Calculated properties

Au6Sb3Te2Se (Cm) | r²SCAN | ΔH_f -0.02 eV atom⁻¹
BaSrAuO2I (C2/m) | MACE-MPA-0 (machine-learned potential) | ΔH_f -2.00 eV atom⁻¹
RbBiS2 (R-3m) | PET-OMat-S (machine-learned potential) | ΔH_f -0.77 eV atom⁻¹
CaH2S2 (P-3m1) | PET-OMat-S+D3(BJ) (machine-learned potential) | ΔH_f -1.02 eV atom⁻¹
Ti2NbMoAl4 (Pmmm) | TM (remark: doubtful: it includes the strain energy of another functional's geometry) | ΔH_f -0.34 eV atom⁻¹
MgCd4Te5 (Imm2) | PBEsol | ΔH_f -0.47 eV atom⁻¹
Mg2AlBiO6 (R3) | SevenNet-l3i5 (machine-learned potential) | ΔH_f -2.10 eV atom⁻¹
Al3PAs2 (P3m1) | AM05 | ΔH_f -0.43 eV atom⁻¹
Cd2Mg2SSe3 (P3m1) | HSE06 | ΔH_f -1.10 eV atom⁻¹
Au2SnSb (R-3m) | MS-PBEl | ΔH_f -0.15 eV atom⁻¹
Sc6Se5S (P-62m) | SevenNet-l3i5 (machine-learned potential) | ΔH_f -1.63 eV atom⁻¹
PbCdSTe (P3m1) | PBEsol+D3(BJ) | ΔH_f -0.27 eV atom⁻¹
BaZn4Si3 (P4/mmm) | HSE06 (remark: doubtful: it includes the strain energy of another functional's geometry) | ΔH_f -0.17 eV atom⁻¹
BaZrF6 (Cmme) | PBEsol | ΔH_f -3.87 eV atom⁻¹
TaNb3VN5 (P3m1) | PET-OMat-S (machine-learned potential) | ΔH_f -1.14 eV atom⁻¹
Ba2ZnAs2 (Ibam) | PET-MAD-S 1.6+D3(BJ) (machine-learned potential) | ΔH_f -1.19 eV atom⁻¹
Rh4S3OCl4 (P3m1) | HSE06 (remark: doubtful: it includes the strain energy of another functional's geometry) | ΔH_f -0.70 eV atom⁻¹
Mg3Hg3Se4Te2 (P3m1) | AM05 (remark: doubtful: it includes the strain energy of another functional's geometry) | ΔH_f -0.64 eV atom⁻¹
TiNbMo2 (Fm-3m) | PET-OMAD-S (machine-learned potential) | ΔH_f -0.08 eV atom⁻¹
Zr2ScAl9 (P-3m1) | PBEsol | ΔH_f -0.48 eV atom⁻¹
Ca2Rh3Sb (R-3m) | BLYP | ΔH_f -0.69 eV atom⁻¹
Ti3Ru3Ir2RhAl3 (Imm2) | LDA (remark: doubtful: it includes the strain energy of another functional's geometry) | ΔH_f -0.96 eV atom⁻¹
CaLuZn4 (F-43m) | N12 | ΔH_f -0.24 eV atom⁻¹
InGaAlN3 (P3m1) | rSCAN (remark: doubtful: it includes the strain energy of another functional's geometry) | ΔH_f -0.68 eV atom⁻¹
CaAu2Si2 (I4/mmm) | OFR2 | ΔH_f -0.49 eV atom⁻¹
RuRhInSn (F-43m) | optB88-vdW | ΔH_f -0.03 eV atom⁻¹
Cs2Y2CaMgSe6 (Amm2) | LDA (remark: doubtful: it includes the strain energy of another functional's geometry) | ΔH_f -1.72 eV atom⁻¹
CaZnOTe (P6_3mc) | PBEsol | ΔH_f -1.62 eV atom⁻¹
AgCd2GaTe4 (I-42m) | optPBE-vdW | ΔH_f -0.34 eV atom⁻¹
Sn3C (Imm2) | mBEEF (remark: doubtful: it includes the strain energy of another functional's geometry) | ΔH_f 0.55 eV atom⁻¹
AgAl2AsSe2 (I-4m2) | LDA (remark: doubtful: it includes the strain energy of another functional's geometry) | ΔH_f -0.50 eV atom⁻¹
W2Ti2Ge3Si5 (P4mm) | r²SCAN | ΔH_f -0.21 eV atom⁻¹